First-principles data

compound, space group, case, method, remark, common logarithm of the diffusion constant in m² s⁻¹ at 100 °C, common logarithm of the diffusion constant in m² s⁻¹ at 400 °C, common logarithm of the diffusion constant in m² s⁻¹ at 800 °C, activation energy for diffusion from the Arrhenius slope at 400 °C [eV], common logarithm of the diffusion frequency factor D₀ in m²/s at 400 °C
titanium disilicide (TiSi2), Fddd, "diffusion of interstitial Cl, between jumps Cl replaces a lattice Si and forces it out, transport along [001], where it is fastest, lattice parameters a, b, c in increasing order", r2SCAN+rVV10 + harmonic transition-state theory on rescaled r2SCAN geometries and vibrations, "not checked against measurements; most of the impurity would be trapped at vacancies, so a measured diffusivity would be lower", -24.1, -16.5, -13.1, 1.25, -7.2
copper dialuminide (CuAl2), I4/mcm, "diffusion of interstitial F, direction of minimum diffusivity, lying in the (001) plane", RPBE + harmonic transition-state theory on rescaled r2SCAN geometries and vibrations, not checked against measurements, -22.0, -14.9, -11.6, 1.18, -6.1